Computed values

A N substitutional on O next to a vacancy on the O sublattice (N_O–V_O) in β-Ga2O3 (space group #12) (on the O site with 4 Ga neighbours at a mean 2.01 Å and the O site with 4 Ga neighbours at a mean 2.01 Å, net spin 1 μB at charge +2 and 0 μB at charge +1, in a metastable form at charge +2) was studied in DD-r²SCAN (remark: such values missed their lab check), where its emission width at 0 K (electron capture at charge +2) equals 0.57 eV.

Within rev-vdW-DF2, Ta(CH3)2(NH)Cl2* dissociation into Ta(CH3)2Cl2* + NH* on the nitrogen-terminated (10-11) surface of ε-TaN (remark: this method puts whole depositions too far uphill) is found to have a reaction energy (each species adsorbed separately) of -0.50 eV.

adsorbed NbCl5 on the silicon-terminated (10-12) surface of NbSi2 already bearing 6.5 CH3 per square nanometer (1.53 nm² cell) was studied in rev-vdW-DF2 (remark: may include a further rebuilding of the surface; a rough estimate, and no saddle; the path's top lies elsewhere), where its energy to press the molecule through the layer, relative to the gas equals 0.69 eV.

The O interstitial (O_i) in ordered AlSb0.5As0.5 (space group #115) (an ordered alloy) was studied in r²SCAN+rVV10 with HSE06 band edges (remark: not converged with the cell's size; a lower state may be missing; spin-orbit coupling matters here, and is left out), where its transition level above valence band (0/-1) equals 0.41 eV and its transition level below conduction band (0/-1) equals 0.92 eV.

Within r²SCAN with HSE06 band edges, a Cr substitutional on Zr (Cr_Zr) in zircon (ZrSiO4) (remark: less sure for a partly filled d or f shell; the carriers may be the host's own; a charge may not be stable; the host's gap may be too narrow; this method missed its lab check) is found to have a transition level above valence band (+2/+1) of 0.36 eV and a transition level below conduction band (+2/+1) of 6.09 eV.

Au on Si's site next to In on Si's site in diamond cubic Si (space group Fd-3m) (charge 0, spin 1, about C3v symmetry, nucleus: Si with 4 Si at 2.35 to 2.36 Å, 5.93 Å from the atom with the most spin, mean of 6 alike) was studied in HSE (remark: the ground state is unsure), where its net spin on the atom (in its Voronoi cell) equals 0.030 electrons, its net s spin on the atom (in its PAW sphere) equals 0.002 electrons, its net p spin on the atom (in its PAW sphere) equals 0.012 electrons and its net d spin on the atom (in its PAW sphere) equals 0.001 electrons.

An O atom (bonded to 1 Ga and 3 Zn; 3.15 Å from the defect) at interstitial H (charge +1; as a hydroxyl; nearest metals Zn at 2.3 Å, Zn at 2.3 Å, Ga at 2.4 Å, Zn at 2.5 Å and Ga at 3.0 Å) in Ga-Zn-O in the amorphous phase (Ga:Zn at. ratio 1:1) was studied in r²SCAN (remark: such values missed their lab check; a learned potential made the glass), where its quadrupole coupling C_Q of ¹⁷O equals 2.74 MHz and its field-gradient asymmetry η equals 0.45.

An ordered monolayer of the alkyne C14H26 (R-C≡CH → RCC* + ½ H2, R = dodecyl) on bare Ni(111) substrate (4.81 molecules per nm², 1 per cell) was studied in rev-vdW-DF2 (remark: this kind of calculation missed its lab check; such tilts were far too large), where its tilt of the tails from the surface normal equals 34 degrees.

adsorbed CCCC(CF)O → adsorbed CCCC(C)O + adsorbed F on θ-CuAl2(101) with Al/Cu termination was studied in harmonic transition-state theory on optB88-vdW//rev-vdW-DF2 (remark: the same calculation in rev-vdW-DF2 missed its lab check on barriers; a lower minimum than the products' lies just after the saddle; the barrier may be far too high, as the top wasn't joined to the reactant; no saddle, as the path falls straight to the products), where its log10 of the backward rate constant in s⁻¹ (300 °C, per site at unit coverages) equals -10.2.

The etch step CH2F2(g) → CH2F (on 1 O and 1 Zr) + F (on 2 Zr), with the surface's Zr-O parted (CH2F2 breaking its C-F bond) on clean (001) facet of m-ZrO2 (1.07 nm² cell) was studied in r²SCAN+rVV10 (remark: not checked against measurements; the surface is metastable, as it has a lower form), where its activation barrier (from the adsorbed state) equals 1.14 eV, its transition-state energy (relative to the separated reactants) equals 0.35 eV and its reverse barrier equals 3.76 eV.

Within GGA-PBEsol, the band of the antisymmetric deformation of CH3 bonded to C (6 modes per cell) at the reacting site after the step O-HfCl3* + tBuOH → O-HfCl2(OtBu)* + HCl (earlier: HfCl4 binds at O-H and loses Cl as HCl) on α-cristobalite SiO2(101) with 4.9 single silanols per nm² (1.6 nm² cell) (remark: not checked against measurements; the product may have lower forms; rough, from few k-points) is found to have an infrared intensity (per cell, summed over both in-plane directions) of 9.8 km/mol.

Ag on Hf's site in HfZrO4 (space group Pc) (polar orthorhombic phase, Hf and Zr in alternate (001) planes, charge +1, spin 1, about C1 symmetry, nucleus: O with 2 Zr at 2.10 to 2.11 Å, 1 O at 2.19 Å and 1 Hf at 2.67 Å, 4.67 Å from the atom with the most spin) was studied in HSE (remark: a lower, rearranged state exists), where its net p spin on the atom (in its PAW sphere) equals 0.494 electrons.

The recoil ejection of HCl from the surface of monoclinic-phase HfO2 (-111), bare, then loaded with HCl at 10.7 per square nanometre (kick along the outward normal to the group HCl as a whole, which has no covalent bonds to the surface and whose Cl lies 2.95 Å below the highest atom, 1.31 nm² cell at 0 K, one trajectory after a recoil of 0.4301 eV) was studied in r²SCAN molecular dynamics (remark: may be off, as the trajectory didn't conserve energy well), where its magnetic moment within the HCl's atomic spheres (at 292.3 fs) equals 0.00 μB, its magnetic moment within the HCl's atomic spheres (at 347.8 fs) equals 0.00 μB and its magnetic moment within the HCl's atomic spheres (at 406.3 fs) equals 0.00 μB.

Within PBE0-D3(BJ)/SMD//B3LYP-D4, the aqueous cleavage of the Si-P bond of SiF3-PH2 (a cluster model of phosphorus-doped silicon) by HF2⁻ (3 further explicit waters, etchant at 1 mol/L, associative path) (remark: this method missed its lab check) is found to have a Gibbs energy of the reactant complex relative to the separated reactants (25 °C) of 34.5 kJ/mol, a Gibbs energy of the first intermediate relative to the separated reactants (adduct, 25 °C) of -13.8 kJ/mol, a Gibbs energy of the second transition state relative to the separated reactants (Si-F forms and H transfer, 25 °C) of 12.7 kJ/mol, a Gibbs energy of the second intermediate relative to the separated reactants (adduct, 25 °C) of -5.4 kJ/mol, a Gibbs energy of the third transition state relative to the separated reactants (2 H transfers, 25 °C) of -2.6 kJ/mol and a Gibbs energy of the third intermediate relative to the separated reactants (adduct, 25 °C) of -80.5 kJ/mol.

An O atom (neighbours Ga at 1.89 Å (which has 5 O), Zn at 1.90 Å (4 O), Zn at 1.91 Å (5 O); 3.95 Å from the defect) at an O vacancy (charge 0; the missing O was bonded to 1 In and 3 Zn; nearest metals Zn at 1.5 Å, In at 1.9 Å, Zn at 2.3 Å, Zn at 2.5 Å and Zn at 3.7 Å) in amorphous 2:1:2 indium-gallium-zinc oxide (1 eV broadening, energy scale calibrated to ZnO's measured peak) was studied in r²SCAN with a full core hole (remark: such values missed their lab check; a learned potential made the glass), where its onset of the O K-edge absorption (where the cross-section reaches 0.25 Mb) equals 531.92 eV, its centroid of the O K-edge absorption (over 528 to 548 eV) equals 538.96 eV, its peak energy of the O K-edge absorption (1st of 4 peaks) equals 534.6 eV, its peak energy of the O K-edge absorption (2nd of 4 peaks) equals 536.0 eV, its peak energy of the O K-edge absorption (3rd of 4 peaks) equals 538.7 eV and its peak energy of the O K-edge absorption (4th of 4 peaks) equals 541.2 eV.

A Zn atom (bonded to 3 O and 1 H; to 4 O without the defect; 1.77 Å from the defect) at interstitial H (charge -1; as H on metal; nearest metals Ga at 1.7 Å, Zn at 1.8 Å, Ga at 2.7 Å, Ga at 3.1 Å and In at 3.2 Å) in amorphous 2:3:1 indium-gallium-zinc oxide was studied in LAK on r²SCAN geometries (remark: such values missed their lab check; a learned potential made the glass; usually not the lowest form at this charge), where its quadrupole coupling C_Q of ⁶⁷Zn equals 16.5 MHz.

Within LAK on r²SCAN geometries, an O atom (bonded to 2 In and 1 Zn; to 2 In and 2 Zn without the defect; 3.47 Å from the defect) at an O vacancy (charge +2; the missing O was bonded to 1 In and 3 Zn; nearest metals In at 1.9 Å, Zn at 2.2 Å, Zn at 2.6 Å, Zn at 3.0 Å and Zn at 3.3 Å) in In-Zn-O in the amorphous phase (In:Zn at. ratio 1:1) (remark: such values missed their lab check; a learned potential made the glass; includes a lasting rearrangement of the glass) is found to have a quadrupole coupling C_Q of ¹⁷O of 4.89 MHz.

Within r²SCAN, a B substitutional on Si next to an O substitutional on N (B_Si–O_N) in beta-Si3N4 (on the N site with 3 Si neighbours at a mean 1.73 Å, net spin 0 μB at charge 0 and 1 μB at charge -1) (remark: one charge is never the lowest (negative U); such energies were too low in their lab check) is found to have a vertical photoionization energy (electron release from charge -1) of 1.55 eV and a vertical emission energy if radiative (hole capture at charge -1) of 3.44 eV.

An O atom (bonded to 1 Ga and 2 Zn; 3.50 Å from the defect) at an O vacancy (charge +2; the missing O was bonded to 1 Ga and 3 Zn; nearest metals Zn at 2.0 Å, Zn at 2.5 Å, Zn at 2.8 Å, Zn at 2.8 Å and Ga at 3.0 Å) in amorphous 1:3:6 indium-gallium-zinc oxide was studied in r²SCAN (remark: such values missed their lab check; a learned potential made the glass; includes a lasting rearrangement of the glass), where its quadrupole coupling C_Q of ¹⁷O equals 5.83 MHz and its field-gradient asymmetry η equals 0.40.

A Zn atom (bonded to 4 O at 1.94 to 2.06 Å) in amorphous 1:4:1 indium-gallium-zinc oxide (defect-free, quenched sample 7) was studied in r²SCAN with semicore states (remark: such values missed their lab check; a learned potential made the glass), where its quadrupole coupling C_Q of ⁶⁷Zn equals -22.2 MHz.

Within DD-r²SCAN, a Cd substitutional on Sn (Cd_Sn) in cassiterite (SnO2) (net spin 3 μB at charge +1 and 2 μB at charge 0, in a metastable form at charge 0) (remark: such values missed their lab check) is found to have a vertical emission energy if radiative (electron capture at charge +1) of 2.35 eV, a vertical photoionization energy (electron release from charge 0) of 3.66 eV, a vertical emission energy if radiative (hole capture at charge 0) of 0.33 eV and a vertical photoionization energy (hole release from charge +1) of 1.64 eV.

Within r²SCAN on HSE06 geometries, a Ta substitutional on Si (Ta_Si) in 4H-SiC (space group #186) (4H polytype, charge 0, spin 1/2, on the quasi-cubic site of Si, about C1 symmetry, nucleus: Si with 4 C at 1.85 to 1.89 Å, 3.18 Å from the atom with the most spin, mean of 2 alike) (remark: not fully relaxed) is found to have a net spin on the atom (in its Voronoi cell) of 0.013 electrons.

CH3NCH(a) → CH3NC(a) + H(a) on the Si-terminated (110) face of Mo5Si3 was studied in harmonic transition-state theory on rev-vdW-DF2 (remark: this method missed its lab check on barriers; the barrier may be too low, as DFT didn't follow the whole path; a much lower path may exist), where its log10 of the forward rate constant in s⁻¹ (200 °C) equals 2.8, its log10 of the forward rate constant in s⁻¹ (300 °C) equals 4.9, its log10 of the forward rate constant in s⁻¹ (400 °C) equals 6.4 and its log10 of the backward rate constant in s⁻¹ (300 °C, per site at unit coverages) equals 5.9.

Within HSE06 (partly with r²SCAN force constants) + T-matrix and Boltzmann transport, the Ti interstitial (Ti_i) in zinc-blende BAs (charge +1, 3 unpaired electrons, no free-carrier scattering, 1e20 defects/cm³) (remark: the same calculation in r2SCAN missed its lab check on dopants that give free carriers; leaves out scattering by the defect's spin or reorientation) is found to have a mean phonon-defect scattering rate (1.5 THz) of 0.30 ns⁻¹, a mean phonon-defect scattering rate (2 THz) of 1.0 ns⁻¹, a mean phonon-defect scattering rate (3 THz) of 6.4 ns⁻¹, a mean phonon-defect scattering rate (4 THz) of 40 ns⁻¹, a mean phonon-defect scattering rate (6 THz) of 130 ns⁻¹ and a mean phonon-defect scattering rate (8 THz) of 110 ns⁻¹.